zirconium disilicide (ZrSi₂) (Cmcm), Cl on Si's site near Si on Zr's site | DFT-PBEsol (remark: not checked against measurements) | formation energy relative to that of off-center Cl on Zr's site: -0.21 eV